| formula | space group | case | functional | remark | result |
|---|---|---|---|---|---|
| SiO2 on Si0.75Ge0.25(001) biaxially strained to the Si lattice constant | - | Si atom (bonded to 3 O at 1.63 to 1.65 Å and 1 Si at 2.38 Å; 2.2 Å from the defect's centre; 0.1 Å into the amorphous SiO2 from the interface) at a Si vacancy (charge 0; 2.0 Å into the Si0.75Ge0.25 from the interface) in a stack | PBEsol ΔSCF on HSE06 geometries | atoms' shifts narrowly missed their lab check; one small model of the interface; the alloy is an ordered stand-in; atoms move off their sites; the frozen core made Si's shifts 12% too large in test molecules | Si 2p binding energy shift with respect to the same atom without the defect 0.81 eV; Si 2p initial-state shift referenced to the same atom without the defect 0.35 eV; contribution of final-state screening to the silicon 2p XPS shift compared with the same atom without the defect 0.46 eV |
| SiO2/Si(111) stack | - | Si atom (bonded to 4 Si at 2.38 to 2.48 Å; 1.4 Å from the defect's centre; 0.4 Å into the Si from the interface) at an O vacancy (charge 0; 1.0 Å into the amorphous SiO2 from the interface) in a stack | PBEsol ΔSCF on HSE06 geometries | atoms' shifts narrowly missed their lab check; one small model of the interface; the frozen core made Si's shifts 12% too large in test molecules | Si 2p binding energy shift with respect to the same atom without the defect -0.59 eV; Si 2p initial-state shift referenced to the same atom without the defect -0.34 eV; contribution of final-state screening to the silicon 2p XPS shift compared with the same atom without the defect -0.25 eV |
| 4H-SiC | P63mc | pair made of C-site B and C-site Cl, 4H polytype, charge 0, on the C site with 4 Si at 1.88 to 1.90 Å and the C site with 4 Si at 1.89 Å, atom: Si with 2 C at 1.83 to 1.84 Å, 1 B at 1.85 Å and 1 Cl at 2.30 Å, 1.9 Å from the defect | PBEsol ΔSCF on r²SCAN geometries | such values missed their lab check; the frozen core may make Si's shifts 10 to 20% too large; less sure, as charge may have moved towards the hole | Si 2p binding energy shift with respect to the corresponding site in the pristine bulk -0.01 eV; Si 2p core-level shift with respect to the site-averaged pristine bulk value 0.01 eV |
| pseudomorphic Si0.5Ge0.5 layer on the Si(001) substrate | - | Si atom (bonded to 1 H at 1.65 Å, 3 Si at 2.32 to 2.34 Å and 1 Ge at 2.58 Å; bonded to the added H; 6.6 Å into the Si0.5Ge0.5 from the interface) at interstitial H (charge -1; 7.5 Å into the Si0.5Ge0.5 from the interface) in a stack | r²SCAN ΔSCF on HSE06 geometries | atoms' shifts narrowly missed their lab check; one small model of the interface; the frozen core made Si's shifts 12% too large in test molecules | Si 2p core-level shift (CLS) from the mean binding energy inside the Si0.5Ge0.5 in the absence of the defect -0.45 eV |
| Si2N2O/Si(001) stack | - | Si atom (bonded to 2 O at 1.58 to 1.66 Å and 2 N at 1.72 to 1.87 Å; 2.5 Å from the defect's centre; 1.4 Å into the amorphous Si2N2O from the interface) at a Si dangling bond (backed by two N and one O) (charge +1; 3.6 Å into the amorphous Si2N2O from the interface) in a stack | PBEsol ΔSCF on HSE06 geometries | atoms' shifts narrowly missed their lab check; one small model of the interface; the frozen core made Si's shifts 12% too large in test molecules | Si 2p binding energy shift with respect to the same atom without the defect 1.13 eV; Si 2p initial-state shift referenced to the same atom without the defect 1.23 eV; contribution of final-state screening to the silicon 2p XPS shift compared with the same atom without the defect -0.10 eV |
| Hf0.5Zr0.5O2 (orthorhombic, (100) orientation) on SiO2 (amorphous) | - | Si atom (bonded to 4 O at 1.57 to 1.65 Å; 3.5 Å from the defect's centre; 0.9 Å into the amorphous SiO2 from the interface) at an O vacancy with 2 Al in place of Hf and Zr beside it (charge 0; 1.1 Å into the orthorhombic Hf0.5Zr0.5O2 from the interface) in a stack | HSE06 ΔSCF | atoms' shifts narrowly missed their lab check; one small model of the interface; the alloy is an ordered stand-in; the frozen core made Si's shifts 12% too large in test molecules | Si 2p binding energy shift with respect to the same atom without the defect 0.28 eV |
| 4H-SiC slab with SiO2-covered polar surfaces | - | Si atom (bonded to 3 C at 1.87 to 1.98 Å; 1.9 Å from the defect's centre; 3.1 Å into the 4H-SiC from the interface at the Si face (0001) of 4H-SiC) at a C vacancy (charge 0; 1.3 Å into the 4H-SiC from the interface at the Si face (0001) of 4H-SiC) in a stack | r²SCAN ΔSCF on HSE06 geometries | atoms' shifts narrowly missed their lab check; one small model of the interface; atoms move off their sites; the frozen core made Si's shifts 12% too large in test molecules | Si 2p binding energy shift with respect to the same atom without the defect -0.63 eV |
| SiO2 on Si3N4 | - | Si atom (bonded to 1 O at 1.63 Å and 3 N at 1.72 to 1.80 Å; bonded to the added O; 3.1 Å into the amorphous Si3N4 from the interface) at interstitial O (charge +1; spin moment 1 μB; 2.9 Å into the amorphous Si3N4 from the interface) in a stack | HSE06 ΔSCF | atoms' shifts narrowly missed their lab check; one small model of the interface; the mean of any spin-split line; atoms move off their sites; the frozen core made Si's shifts 12% too large in test molecules | Si 2p binding energy shift relative to the average inside the defect-free amorphous Si3N4 1.21 eV |
| HfO2/SiO2 on strained Si0.5Ge0.5(001) lattice-matched in plane to Si | - | Si atom (bonded to 1 O at 1.70 Å, 1 Si at 2.42 Å and 1 Ge at 2.47 Å; 0.0 Å from the defect's centre; at the Si0.5Ge0.5/SiO2 interface at the channel's lower face) at a Si dangling bond (backed by one Ge, one O and one Si) (charge -1; at the Si0.5Ge0.5/SiO2 interface at the channel's lower face) in a stack | r²SCAN ΔSCF on HSE06 geometries | atoms' shifts narrowly missed their lab check; one small model of the interface; the alloy is an ordered stand-in; the frozen core made Si's shifts 12% too large in test molecules | Si 2p core-level shift (CLS) from the mean binding energy inside the Si0.5Ge0.5 in the absence of the defect -0.43 eV |
| Si4O5N2/Si(001) stack | - | Si atom (bonded to 3 O at 1.62 to 1.68 Å and 1 N at 1.75 Å; 4.4 Å from the defect's centre; 2.8 Å into the amorphous Si4O5N2 from the other interface) at interstitial H (charge +1; 4.9 Å into the amorphous Si4O5N2 from the interface) in a stack | HSE06 ΔSCF | atoms' shifts narrowly missed their lab check; one small model of the interface; the frozen core made Si's shifts 12% too large in test molecules; includes this model's interface dipole | silicon 2p core-electron binding energy relative to its average inside the Si with the defect absent 4.61 eV |
| HfSiO4 | I41/amd | vacancy of O next to a vacancy of O, charge -2, atom: Si with 3 O at 1.71 to 1.73 Å, 1.3 Å from the defect | HSE06 ΔSCF on r²SCAN geometries | such values missed their lab check; the frozen core may make Si's shifts 10 to 20% too large | Si 2p core-level shift (CLS) referenced to the ideal bulk crystal -2.16 eV |
| hexagonal BN | - | pair made of B-site Be and B-site Si, at the measured lattice, charge 0, atom: Si with 4 N at 1.62 to 2.01 Å, part of the defect | HSE06 ΔSCF on r²SCAN geometries | such values missed their lab check; the frozen core may make Si's shifts 10 to 20% too large | Si 2p XPS chemical shift vs. Si on the B site (q = +1) -1.24 eV |
| HfO2/SiO2 on strained Si0.75Ge0.25(001) lattice-matched in plane to Si | - | Si atom (bonded to 2 O at 1.64 to 1.66 Å, 1 Si at 2.31 Å and 1 Ge at 2.33 Å; bonded to the added O; 0.7 Å into the Si0.75Ge0.25 from the Si0.75Ge0.25/SiO2 interface at the channel's upper face) at a Si dangling bond (backed by one Ge, one O and one Si) with added OH (charge 0; 0.2 Å into the amorphous SiO2 from the Si0.75Ge0.25/SiO2 interface at the channel's upper face) in a stack | HSE06 ΔSCF | atoms' shifts narrowly missed their lab check; one small model of the interface; the alloy is an ordered stand-in; the frozen core made Si's shifts 12% too large in test molecules | Si 2p core-level shift (CLS) from the mean binding energy inside the Si0.75Ge0.25 in the absence of the defect 1.44 eV |
| a-SiO2/a-InGaZnO4 stack | - | Si atom (bonded to 4 O at 1.61 to 1.67 Å; 4.1 Å from the defect's centre; 1.2 Å into the amorphous SiO2 from the interface) at an O vacancy with added N (charge +5; 0.9 Å into the amorphous InGaZnO4 from the interface) in a stack | HSE06 ΔSCF | atoms' shifts narrowly missed their lab check; one small model of the interface; includes a wider rearrangement of the stack; an unsure alignment; atoms move off their sites; the frozen core made Si's shifts 12% too large in test molecules | Si 2p binding energy shift relative to the average inside the defect-free amorphous SiO2 0.86 eV |
| Si3N4/Si(001) stack | - | Si atom (bonded to 4 N at 1.68 to 1.79 Å; 2.3 Å from the defect's centre; 1.0 Å into the amorphous Si3N4 from the interface) at interstitial H (charge +1; 0.4 Å into the Si from the interface) in a stack | HSE06 ΔSCF | atoms' shifts narrowly missed their lab check; one small model of the interface; the frozen core made Si's shifts 12% too large in test molecules | Si 2p binding energy shift with respect to the same atom without the defect 0.82 eV |
| a-ZrO2/a-SiO2 stack | - | Si atom (bonded to 3 O at 1.61 to 1.65 Å and 1 Si at 2.58 Å; 1.4 Å from the defect's centre; 3.4 Å into the amorphous SiO2 from the interface) at an O vacancy (charge 0; 3.1 Å into the amorphous SiO2 from the interface) in a stack | r²SCAN ΔSCF on HSE06 geometries | atoms' shifts narrowly missed their lab check; one small model of the interface; the frozen core made Si's shifts 12% too large in test molecules | Si 2p binding energy shift with respect to the same atom without the defect -0.65 eV |
| wurtzite AlN | - | pair made of Al-site Ga and Al-site Si, charge +1, atom: Si with 4 N at 1.77 to 1.78 Å, part of the defect | r²SCAN ΔSCF | such values missed their lab check; the frozen core may make Si's shifts 10 to 20% too large | Si 2p XPS chemical shift vs. Si on the Al site (q = +1) -0.05 eV; initial-state term of ΔEB(Si 2p) (reference: Si on the Al site, defect charge +1) -0.05 eV; core-hole screening contribution to the Si 2p binding-energy shift with respect to substitutional Si_Al with charge +1 0.00 eV |
| zinc-blende Si0.5Ge0.5 | F-43m | Si-site Ru, an ordered alloy, charge 0, atom: Si with 4 Ge at 2.40 to 2.41 Å, 3.9 Å from the defect | PBEsol ΔSCF on r²SCAN geometries | such values missed their lab check; metastable, as the same atoms form a lower defect; one k-point can split like atoms by about 0.3 eV; the frozen core may make Si's shifts 10 to 20% too large | Si 2p core-level shift (CLS) referenced to the ideal bulk crystal -0.10 eV |
| Al2O3/4H-SiC(0001) interface | - | Si atom (bonded to 4 C at 1.86 to 1.91 Å; 3.6 Å from the defect's centre; 3.3 Å into the 4H-SiC from the interface at the Si face (0001) of 4H-SiC) at interstitial H (charge -1; 5.2 Å into the 4H-SiC from the interface at the Si face (0001) of 4H-SiC) in a stack | PBEsol ΔSCF on HSE06 geometries | atoms' shifts narrowly missed their lab check; one small model of the interface; the frozen core made Si's shifts 12% too large in test molecules | Si 2p core-level shift (CLS) referenced to the average binding energy inside the 4H-SiC with the defect absent -0.35 eV; ΔE_init(Si 2p) relative to the mean binding energy inside defect-free 4H-SiC -0.38 eV; final-state contribution to the Si 2p core-level shift relative to the mean line inside defect-free 4H-SiC 0.03 eV |
| a-SiO2/1L-MoS2 heterostructure | - | Si atom (bonded to 3 O at 1.62 to 1.66 Å and 1 Si at 2.35 Å; 1.6 Å from the defect's centre; 3.1 Å into the amorphous SiO2 from the interface) at an O vacancy (charge 0; 1.8 Å into the amorphous SiO2 from the interface) in a stack | HSE06 ΔSCF on HSE06+D3(BJ) geometries | atoms' shifts narrowly missed their lab check; one small model of the interface; the frozen core made Si's shifts 12% too large in test molecules | Si 2p binding energy shift with respect to the same atom without the defect -0.82 eV |
| cubic Y2O3 | Ia-3 | Ge on Y's site next to Si on Y's site, charge -2, on the Y site with 6 O at 2.25 to 2.33 Å, atom: Si with 3 O at 1.65 to 1.70 Å and 1 Ge at 2.58 Å, part of the defect | HSE06 ΔSCF on r²SCAN geometries | such values missed their lab check; the frozen core may make Si's shifts 10 to 20% too large | Si 2p XPS chemical shift vs. Si on the Y site (q = +1) -1.85 eV |